compound  space group  case  functional  remark  surface energy [J/m²]
rock-salt zinc monoxide  -  (001) face, 12.8 Å film  LDA (VWN)  doubtful: it includes the strain energy of another functional's geometry  1.00
Ga5P2As2Sb  Cm  (010) surface, 8.0 Å film  GGA-PBEsol  -  0.68